[rev-vdW-DF2 on r²SCAN+rVV10 geometries] isolated Cr atom on defective free-standing ML 1T-TiS2 (one V_S, upper S sublayer) (remark: the same calculation in r2SCAN+rVV10 missed its lab check; a site away from the opening is lower): adsorption energy at the most stable site, relative to the isolated atom (positive = bound) = 3.13 eV, lowest-energy-site energy with respect to an adatom on the pristine monolayer = 0.34 eV
[r2SCAN meta-GGA] cubic copper (Fm-3m, #225), pair of substitutional In and Pd atoms on the Cu sublattice, separated by 4.41 Å, their lattice sites by 4.37 Å, 2 host atoms adjacent to both, 108-site supercell (remark: this method missed its lab check on indium's pairs in Cu and Ag): Eb (positive if bound) = 0.008 eV
[rev-vdW-DF2 on r²SCAN+rVV10 geometries] single Ta adatom on a free-standing pristine 1H-MoTe2 monolayer (remark: the same calculation in r2SCAN+rVV10 missed its lab check): adsorption energy at the most stable site, relative to the isolated atom (positive = bound) = 6.23 eV
[HSE06+rVV10 on r²SCAN+rVV10 geometries] single W atom on unsupported pristine single-layer graphene at 2% equibiaxial tensile strain (remark: the same calculation in r2SCAN+rVV10 missed its lab check): adsorption energy at the most stable site, relative to the isolated atom (positive = bound) = 0.67 eV, ETS (through-sheet penetration, free atom = 0) = 4.56 eV
[RPBE on r²SCAN+rVV10 geometries] single Y adatom on a free-standing pristine 1H-WS2 monolayer (remark: the same calculation in r2SCAN+rVV10 missed its lab check): adsorption energy at the most stable site, relative to the isolated atom (positive = bound) = 1.23 eV, ETS (through-sheet penetration, free atom = 0) = 4.72 eV
[r²SCAN+rVV10] one H atom on free-standing graphene with a single C vacancy (remark: barely checked against measurements): adsorption energy at the most favorable site (isolated-atom reference, positive if exothermic) = 4.23 eV, energy relative to ½ H2 (at its deepest site) = -1.91 eV, energy relative to an adatom on the pristine sheet (at its deepest site) = -3.38 eV
[rev-vdW-DF2 on r²SCAN+rVV10 geometries] one Cu atom on free-standing pristine monolayer 1H-WSe2 (remark: the same calculation in r2SCAN+rVV10 missed its lab check): adsorption energy at the most stable site, relative to the isolated atom (positive = bound) = 0.99 eV, ETS (through-sheet penetration, free atom = 0) = 1.36 eV
[RPBE on r²SCAN+rVV10 geometries] lone iron atom on a free-standing one-layer 1H-WS2 membrane with a small pore of two neighbouring missing S columns (remark: the same calculation in r2SCAN+rVV10 missed its lab check): adsorption energy at the most stable site, relative to the isolated atom (positive = bound) = 3.24 eV, ETS (through-sheet penetration, free atom = 0) = -1.04 eV, lowest-energy-site energy with respect to an adatom on the pristine monolayer = -2.03 eV, relative energy of the pass-through transition state (zero: adatom on pristine sheet) = 0.18 eV
[HSE06+rVV10 on r²SCAN+rVV10 geometries] single Rh atom on freestanding 1H-MoS2 monolayer with one S vacancy in the top S layer (remark: the same calculation in r2SCAN+rVV10 missed its lab check): adsorption energy at the most stable site, relative to the isolated atom (positive = bound) = 4.53 eV, ETS (through-sheet penetration, free atom = 0) = 0.48 eV, lowest-energy-site energy with respect to an adatom on the pristine monolayer = -1.89 eV, relative energy of the pass-through transition state (zero: adatom on pristine sheet) = 3.12 eV
[r²SCAN+rVV10] isolated Zn atom on free-standing monolayer h-BN with a four-atom hole (one N and its 3 neighbours) passivated by one H on each of its 6 rim atoms (remark: this method missed its lab check): adsorption energy at the most stable site, relative to the isolated atom (positive = bound) = 0.19 eV, ETS (through-sheet penetration, free atom = 0) = 1.38 eV, energy at the most stable site relative to bulk Zn = 1.49 eV, saddle-point energy for Zn permeation through the sheet, relative to bulk Zn = 3.06 eV, lowest-energy-site energy with respect to an adatom on the pristine monolayer = -0.05 eV, relative energy of the pass-through transition state (zero: adatom on pristine sheet) = 1.52 eV
[rev-vdW-DF2 on r²SCAN+rVV10 geometries] one cadmium atom on an unsupported, defect-free hexagonal bilayer of SiO2 (remark: the same calculation in r2SCAN+rVV10 missed its lab check): adsorption energy at the most stable site, relative to the isolated atom (positive = bound) = 0.10 eV, ETS (through-sheet penetration, free atom = 0) = 1.58 eV
[HSE06+rVV10 on r²SCAN+rVV10 geometries] Mo/InSe monolayer with one upper-face Se monovacancy (one Mo atom, no substrate) (remark: the same calculation in r2SCAN+rVV10 missed its lab check): adsorption energy at the most stable site, relative to the isolated atom (positive = bound) = 4.49 eV, lowest-energy-site energy with respect to an adatom on the pristine monolayer = -3.51 eV